DFT results

[r2SCAN + SOC] Mo2Cr3C2 (C2/m, #12): magnetic anisotropy constant = 0.12 MJ/m³, magnetic anisotropy energy = 0.056 meV per magnetic atom
[DFT (r2SCAN)] Ca2Rh3Ir2B4 (Fmmm, #69): quadrupole coupling size (Ir) = 341 MHz, highest NQR line (Ir) = 171 MHz
[r2SCAN + SOC] W3MoSe4S4 (P-6m2), holes (remark: The undoped crystal's own electrons and holes change the coefficient by 10 μV/K or more up to 10¹⁹ per cm³ at 900 K, and the second set's often at heavier doping and lower temperature too. Those values hang on the gap, and on giving electrons and holes the same relaxation time. r2SCAN usually makes a gap too narrow. HSE06 gives these bands a gap of 0.95 eV): highest power factor over relaxation time (with a coefficient of at least 100 microvolt per K, 600 K) = 8.5 ×10¹⁰ W/(m K² s), highest power factor over relaxation time (with a coefficient of at least 100 microvolt per K, 900 K) = 21 ×10¹⁰ W/(m K² s)
[r2SCAN+rVV10 shifted to the HSE06 gap] C15H10BrClO (P-1, #2): Abbe number = 8.6
[r2SCAN+rVV10] AuSn(0001) [P63/mmc] covered by Pd4Se(001) [P-421c]: work of separation = 2.64 J/m²
[DFT (r2SCAN)] Ag2HgHF6 (Pc, #7): nearest neighbours (H–F) = 1.02 Å, nearest neighbours (Hg–F) = 2.07 Å, nearest neighbours (Ag–F) = 2.12 Å
[PBE0] L10 MnPt: formation energy = -0.88 eV/atom
[r2SCAN+rVV10] Li2UBr6 (P-31c, #163): formation energy with spin-orbit coupling = -1.672 eV/atom
[DFT (r2SCAN)] Ca2Y3Pt2 (C2/m): field gradient Vzz (Pt) = -19.7 ×10²¹ V/m², field gradient's asymmetry (Pt) = 0.07
[r2SCAN + SOC] NaLiMnCl6 (P312, #149): magnetic anisotropy constant = -0.0086 MJ/m³, magnetic anisotropy energy = -0.011 meV per magnetic atom
[r2SCAN + SOC] Hf2MnZn6 (P-3m1, #164): orbital moments (spins along [−0.08 −0.17 1], Hf) = -0.012 μB, orbital moments (spins along [−0.08 −0.17 1], Mn) = 0.004 μB, orbital moments (spins along a, Mn) = -0.003 μB
[r2SCAN with HSE06 band edges] BiNbO4 (P-1, #2), Nb monovacancy (V_{Nb}), most favourable growth environment for this defect, position 2i, (x, y, z) = (0.26, 0.67, 0.18) (remark: further charges may be stable): formation energy with Fermi level in mid gap = 2.36 eV
[DFT (r2SCAN)] LiPt2 (Fd-3m): field gradient Vzz (Pt) = -17.4 ×10²¹ V/m², field gradient's asymmetry (Pt) = 0.00
[DFT (r2SCAN)] MgIrIn4 (I4/mcm): field gradient Vzz (Ir) = 8.63 ×10²¹ V/m², field gradient's asymmetry (Ir) = 0.00
[DFT (r2SCAN)] Zr3Zn3Al (Imm2, #44): field gradient's asymmetry (Al) = 0.19
[HSE06 + SOC] Cu3AsO4 (I-42m, #121): undoped Seebeck coefficient (a, 300 K) = -527 μV/K, undoped Seebeck coefficient (a, 600 K) = -271 μV/K, undoped Seebeck coefficient (a, 900 K) = -196 μV/K, undoped Seebeck coefficient (c, 300 K) = -588 μV/K, undoped Seebeck coefficient (c, 600 K) = -305 μV/K, undoped Seebeck coefficient (c, 900 K) = -217 μV/K
[DFT (r2SCAN)] CuAlSeS (I212121, #24): powder d = 2.03 pm/V, largest d with pump and harmonic polarised alike = 2.78 pm/V, Miller ratio = 0.012 pm/V
[DFT (r2SCAN)] KIrZnH6 (P312, #149): field gradient Vzz (Ir) = 3.62 ×10²¹ V/m², field gradient's asymmetry (Ir) = 0.00
[DFT (r2SCAN)] Ba2ScIrO6 (Fm-3m, #225): spin wave stiffness = 329 meV Å², exchange stiffness = 2.0 pJ/m
[DFT (r2SCAN)] Ni5Pt2Cu2 (C2/m, #12): field gradient Vzz (Pt) = 6.43 ×10²¹ V/m², field gradient's asymmetry (Pt) = 0.25
[DFT (r2SCAN)] Cr3NiRh4 (I4/mmm): energy above hull = 28 meV/atom
[DFT (r2SCAN)] Y3Ni3Ir (Cmcm), 193Ir Mössbauer spectrum: quadrupole splitting (Ir) = 2.56 mm/s, field gradient Vzz (Ir) = 16.3 ×10²¹ V/m², field gradient's asymmetry (Ir) = 0.31
[DFT (r2SCAN)] Fe2PtAu (P4/mmm, #123): field gradient Vzz (Pt) = 4.39 ×10²¹ V/m², field gradient's asymmetry (Pt) = 0.00, field gradient Vzz (Au) = 0.85 ×10²¹ V/m², field gradient's asymmetry (Au) = 0.00
[r2SCAN + SOC] WFePt4 (P4/mmm, #123): magnetic anisotropy constant = 2.44 MJ/m³, magnetic anisotropy energy = 1.4 meV per magnetic atom
[r2SCAN + SOC] MnGe6Se8 (R-3, #148): magnetic anisotropy constant = 0.052 MJ/m³, magnetic anisotropy energy = 0.12 meV per magnetic atom
[HSE06 + SOC] Ta3Ru5B2 (P4/mbm, #127): undoped Seebeck coefficient (a, 300 K) = 14 μV/K, undoped Seebeck coefficient (a, 600 K) = 28 μV/K, undoped Seebeck coefficient (c, 300 K) = -8 μV/K
[DFT (r2SCAN)] TiFeSn (Pnma): Neel temperature = 223 K, mean field temperature = 408 K, Curie Weiss temperature = 70 K, magnon bandwidth = 275 meV, fastest magnon speed = 37 km/s
[HSE06 + SOC] PdGeS3 (C2/m, #12), mobile holes (h⁺): Seebeck coefficient at 900 K (doping 1e+18 per cm³) = 705 μV/K, Seebeck coefficient at 900 K (doping 1e+19 per cm³) = 507 μV/K, Seebeck coefficient at 900 K (doping 1e+20 per cm³) = 314 μV/K, Seebeck coefficient at 900 K (doping 1e+21 per cm³) = 158 μV/K
[DFT (r2SCAN)] amorphous Fe57Ni14Si7B22 (remark: a learned potential made the glass; the density missed its lab check): Young's modulus = 148.501 GPa
[r2SCAN + SOC] Fe5Ni7 (C2/m, #12): magnetic anisotropy constant = 0.25 MJ/m³, magnetic anisotropy energy = 0.017 meV per magnetic atom, magnetic anisotropy field = 0.37 T, magnetic hardness parameter = 0.33, bound on the energy product = 385 kJ/m³
[DFT (r2SCAN)] La8Pd5Au (I-4, #82), 197Au Mössbauer spectroscopy: quadrupole splitting (Au) = -2.31 mm/s, field gradient Vzz (Au) = -21.8 ×10²¹ V/m², field gradient's asymmetry (Au) = 0.00
[DFT (r2SCAN)] CsRb3Na8 (P3m1): mean Bader charge (Na) = -0.21 e